DFT results

Crystal  System  Functional  Remark  Result
hydroxylated anatase TiO2(001), with 4.7 terminal OH per nm²  N atom (bonded to 3 Si, and to Ti of the surface) of intact adsorbed trisilylamine, coverage 0.78 per nm²  PBEsol ΔSCF on r²SCAN+rVV10 geometries  not checked against measurements; the real surface's full reconstruction is left out  N 1s binding energy shift relative to N bonded to 3 Si in gas-phase SiH$_{3}$(NSi$_{2}$H$_{6}$) -0.82 eV
SiO$_{2}$/GaN(1-100) stack  N atom (bonded to 1 Si at 1.78 Å and 3 Ga at 1.89 to 1.99 Å; 1.9 Å from the defect's centre; 0.9 Å into the GaN from the interface) at a Ga dangling bond (backed by three N) (charge +1; 1.0 Å into the GaN from the interface) in a stack  r²SCAN ΔSCF on HSE06 geometries  atoms' shifts narrowly missed their lab check; one small model of the interface  shift in the nitrogen 1s core-electron binding energy from its mean inside the pristine GaN 1.07 eV
H–Ge(100)(2×1) with one Ge–H bond per dimer atom  N atom (in C8H24N4Ta; bonded to 2 C and Ta; N-C 1.45 Å, N-Ta 1.95 Å) of the adsorbed product of the step Ge-H* + Ta(NMe2)5 → Ge-Ta(NMe2)4* + HNMe2, coverage 0.78 per nm²  r²SCAN ΔSCF on r²SCAN+rVV10 geometries  not checked against measurements; the product may have lower forms; less sure, as electrons probably drifted into a level that the hole pulls down  N 1s binding energy shift with respect to N bonded to 2 C and Ta in gaseous pentakis(dimethylamido)tantalum, average of 5 such atoms 0.74 eV; ΔE$_{FS}$, final-state part of the N 1s CLS referenced to N bound to 2 C and Ta in gaseous Ta(N(CH3)2)5, mean of 5 such atoms -1.44 eV
Si3N4 on the polar faces of GaN  N atom (bonded to 3 Ga at 1.84 to 1.86 Å; 0.0 Å from the defect's centre; 0.8 Å into the GaN from the interface at the N face (000-1) of GaN) at an N dangling bond (backed by three Ga) (charge -1; 0.8 Å into the GaN from the interface at the N face (000-1) of GaN) in a stack  PBEsol ΔSCF on HSE06 geometries  atoms' shifts narrowly missed their lab check; one small model of the interface  shift in the nitrogen 1s core-electron binding energy from its mean inside the pristine GaN -1.54 eV; N 1s binding energy shift due to initial-state effects, relative to the line averaged over the GaN interior before the defect is introduced -1.62 eV; N 1s core-level shift due to final-state screening, measured from the interior average of the GaN with the defect absent 0.08 eV
OH-terminated m-HfO$_{2}$(-111) (terminal OH: 2.3 nm⁻², bridging OH: 2.3 nm⁻²)  N atom (bonded to 2 C and Sn; N-C 1.44 to 1.45 Å, N-Sn 2.07 Å) of intact adsorbed Sn(NMe2)4, coverage 0.76 per nm²  PBEsol ΔSCF on r²SCAN+rVV10 geometries  not checked against measurements; at best metastable, as a reacted form is lower  N 1s BE shift vs. N bonded to 2 C and Sn in Sn(NMe2)4(g) -0.59 eV
hydroxylated (001) surface of monoclinic ZrO$_{2}$ with 7.5 bridging OH groups per nm²  N atom (in C7H11HfN; bonded to 2 C and Hf, and to Zr of the surface) of the adsorbed product of the step O-H* + O-Hf(C5H5)(NMe2)2* → (O)2Hf(C5H5)(NMe2)* + HNMe2 (earlier: HfCp(NMe2)3 binds at O-H and loses NMe2 as HNMe2), coverage 0.93 per nm²  HSE06 ΔSCF on r²SCAN+rVV10 geometries  not checked against measurements; the product may have lower forms  core-level N 1s binding-energy shift relative to N bonded to 2 C and Hf in gaseous HfCp(NMe2)3, a mean over 3 such atoms 0.08 eV
bare Pd(111)  N atom (in H3N2; bonded to H and N, and to Pd of the surface) of the adsorbed product of the step N2H4 → NHNH2* + H* (N2H4 dissociates at a bond to H), coverage 0.95 per nm²  RPBE ΔSCF on r²SCAN+rVV10 geometries  not checked against measurements; the product may have lower forms  vacuum-referenced N 1s binding-energy shift (work function of the adsorbate-free surface added) vs. gas-phase N$_{2}$H$_{4}$ (N bonded to 2 H and N) -2.78 eV
bare Pt(111) slab  N atom (in C5H16NSi2; bonded to H and 2 Si, and to Pt of the surface) of reacted SiMe3(NHSiMe3) (split into C5H16NSi2 (on Pt) and CH3 (on Pt)), coverage 0.94 per nm²  PBEsol ΔSCF on r²SCAN+rVV10 geometries  not checked against measurements; other products may be lower  core-level N 1s binding-energy shift (relative to N bonded to H and 2 Si in gaseous SiMe3(NHSiMe3), after adding the adsorbate-free surface's work function) 0.61 eV